Simulation summary

According to HSE06 hybrid DFT, ClTe$_{2}$Tl$_{5}$ in I4/mcm, #140 has a calculated E$_{gap}$ of 0.22 eV.
At the spin-polarised G₀W₀@HSE06 level, FeNbF6 in P-1 shows a HSE06+G0W0 offset of the lowest empty d level above the conduction band minimum of 0.00 eV.